Computed values

Formula  Space group  Case  Method  Remark  Hole mass (harmonic mean over directions) [m_e]
ordered Hf$_{0.5}$Zr$_{0.5}$SiO$_4$  I-4m2, No. 119  biaxially strained by -4.5% in the (110) plane  PBE  -  2.568
In2Si3O9  P63/mcm  -  PBE  doubtful  2.108
scheelite ThGeO$_4$  -  +1.5% biaxial (001) strain at constant perpendicular cell length  r²SCAN  doubtful  1.748
CdAl$_2$O$_4$  Fd-3m, No. 227  lattice parameters set to CdGa$_2$O$_4$ values  LAK  doubtful  0.801
Lu$_3$In$_2$N$_5$  C2/m, No. 12  -  LDA  doubtful  0.837
Li$_7$AgO$_4$  P-43m, No. 215  -  PBE  -  1.852
ordered Ge$_{0.5}$Sn$_{0.5}$I$_2$  -  2D slab, in-plane ε$_{xx}$ = ε$_{yy}$ = +1.5%  PBEsol+D3  doubtful  0.950
AgNbS$_3$  R3c, No. 161  -  PBEsol  doubtful: the gap is so narrow that the bands may be inverted  0.788
SnSi$_5$Ge$_6$  Cm, No. 8  -  PBE  -  0.101
ordered Ge$_{0.25}$Si$_{0.75}$O$_2$  C2/m, No. 12  biaxially strained by -1.5% in the (100) plane  LDA  -  1.329
Sr$_2$OCl$_2$  Cmmm, No. 65  -  PBE  doubtful  2.185
BaPbTi$_2$O$_6$  Pmm2, No. 25  lattice parameters set to BaPbZr$_2$O$_6$ values  MS2  -  1.278